Ca3Al3TaSi2O14 in P321 / DFT-r2SCAN / hole polaron level above the VBM 2.77 eV / self-trapping energy for holes 1.21 eV
TiTl<sub>4</sub>O<sub>4</sub>(100) slab in P4<sub>2</sub>/n, tetragonal / r2SCAN+rVV10 / VBM depth below vacuum 4.94 eV
IrYRb<sub>3</sub>O<sub>6</sub> in R-3c, rhombohedral / DFT-HSE06 / calculated minimum direct band gap 2.25 eV
Nb<sub>40</sub>Rb<sub>2</sub>Sb<sub>11</sub>Te<sub>4</sub>I<sub>2</sub> in Imm2, orthorhombic / r2SCAN+rVV10, for its lowest face / surface energy γ 0.12 J/m^2 / work function 4.73 eV
ZnCu<sub>2</sub>SiTe<sub>4</sub> in Pc, monoclinic / DFT-HSE06 / calculated bandgap energy 1.50 eV [measured: ZnCu2SiTe4 (tetragonal, I-42m): band gap 1.47 eV]
MgAl<sub>15</sub>Hf<sub>7</sub>O<sub>40</sub>P in Pm, monoclinic / r2SCAN0 / calculated bandgap energy 7.41 eV
Ga<sub>2</sub>ZnHgLi<sub>2</sub>S<sub>6</sub>(101) slab in C2, monoclinic / DFT-r2SCAN / surface energy σ 0.51 J/m^2
Hf11Sn2N10 in P-6m2 / DFT-r2SCAN / net magnetization 0.00 Bohr magnetons per atom